DFT results

HSE06 (partly with r2SCAN force constants) + T-matrix and Boltzmann transport gives a lanthanum dopant on a gallium site in ZnInGaO4 [No. 160] (ordered model, neutral, 1e20 defects/cm³, 300 K, relaxation-time approximation) (remark: the same calculation in r2SCAN missed its lab check; the real, disordered material conducts heat much less well) a MFP below which phonons contribute 50% of the lattice thermal conductivity of 200 nm.

HSE06-D3(BJ)//r2SCAN+rVV10 gives the ligand transfer F* + SiCl2(CH3)2 → Cl* + SiFCl(CH3)2, which hands Cl to a top Ga atom (originally bonded to 5 F) on (01-12) GaF3 at the fivefold site (2.01 nm² cell) (remark: not checked against measurements; the ligand ends on another atom) a reaction energy from the most stable bound state found to the separated products of 1.25 eV.